Calculated properties

Si segregated at the Σ9 (221)[1-10] symmetric tilt grain boundary in fcc Rh, substitutional at a Rh site 2.4 Å from the GB plane, one solute per 0.87 nm² | DFT (r2SCAN) (remark: this method missed its lab check) | energy change on moving the solute from a substitutional site in bulk Rh to the segregation site: -0.01 eV